With rev-vdW-DF2, we obtain for SiH3SiHSiH3 on Co/Si-terminated CoSi(100) with preadsorbed acac (2.6 nm⁻²) (1.56 nm² cell, acac: acetylacetonate) a shortest Si–Co bond length between adsorbate and surface of 2.28 Å, a shortest H–Co bond length between adsorbate and surface of 1.53 Å, a shortest Si-Si bond length at the adsorbate/surface interface of 2.68 Å, a longest intra-adsorbate Si-H bond length of 1.74 Å and a maximum Si-Si bond length within the adsorbate of 2.41 Å.